Simulation summary

TASK predicts that interstitial H near the interface of HfSiO4 on Si(001) (0.2 Å into the amorphous HfSiO4 from interface 1, the upper (001) face of Si against HfSiO4, bonded to 1 Si at charge +1, bonded to 1 Si at charge -1) (remark: one site in one model; its rebonding leaves an atom further out short of a bond; not converged with the cell's size; its depth differs with its charge; the same calculation in HSE06 missed its lab check) has an effective correlation energy U (charge 0) of -1.55 eV.

HISS predicts that substitutional N on the O site near the interface of Al2O3 on Al0.25Ga0.75N(0001) (a-Al2O3/Al0.25Ga0.75N(0001) Ga-face, interface 1, 4.7 Å into the a-Al2O3, site bonded to 3 Al) (remark: one site in one model; includes a wider rearrangement of the stack; the same calculation in HSE06 missed its lab check) has an effective correlation energy U (charge +2) of 2.27 eV, an effective correlation energy U (charge +1) of -1.09 eV and an effective correlation energy U (charge 0) of 1.04 eV.

HISS gives the S_O substitutional defect near the interface of amorphous HfO2 on 1L MoS2 (3-coordinated site (all Hf) in amorphous HfO2, 1.2 Å away from interface 1) (remark: one site in one model; includes a wider rearrangement of the stack; the same calculation in HSE06 missed its lab check) an effective correlation energy U (charge +1) of -0.99 eV.

HISS gives Mg_Al defect near the interface between amorphous Al2O3 and the amorphous InGa3Zn2O8 beneath it (5-coordinated site (all O) in amorphous InGa3Zn2O8, 0.0 Å away from interface 1) (remark: one site in one model; involves a charge at which the stack's own anions bond to each other; the same calculation in HSE06 missed its lab check) an effective correlation energy U (charge 0) of -0.59 eV.

HISS predicts that oxygen vacancy (V_O) close to the interface between amorphous HfO2 and amorphous Al2O3 (3-coordinated site (all Hf) in amorphous HfO2, 4.1 Å away from interface 1) (remark: one site in one model; not converged with the cell's size; a lower structure may be missing; the same calculation in HSE06 missed its lab check) has an effective correlation energy U (charge +1) of 0.20 eV.

r2SCAN gives oxygen interstitial close to the amorphous La2O3/amorphous SiO2 interface (d = 2.7 Å from interface 1 (a-La2O3 side), La_2O_1 neighbour shell at q = 0, La_3Si_1 at q = -2) (remark: one site in one model; includes a wider rearrangement of the stack; the defect moves or rebonds away from this site; not converged with the cell's size; the same calculation in HSE06 missed its lab check) an effective correlation energy U (charge -1) of -0.55 eV.

HISS predicts that a Ga vacancy near the interface of Al2SiO5 on GaN(0001) (0.8 Å into the GaN from interface 1, the Ga face, (0001), of GaN against Al2SiO5, at a site bonded to 3 N + 1 O) (remark: one site in one model; the same calculation in HSE06 missed its lab check) has an effective correlation energy U (charge -2) of 0.74 eV.

TASK predicts that a near-interface Ga vacancy, Si3N4 on the polar faces of Al0.25Ga0.75N (IF 1, metal-face (0001) Al0.25Ga0.75N against Si3N4, depth 3.2 Å in Al0.25Ga0.75N, NN: 4 N) (remark: one site in one model; the defect moves or rebonds away from this site; includes a wider rearrangement of the stack; the same calculation in HSE06 missed its lab check) has an effective correlation energy U (charge +3) of 0.86 eV.